Computed values

HSE06 gives the (11-20) surface of Cr4GeC2As (P-6m2) (5.9 Å film) a computed Eg of 0.0 eV.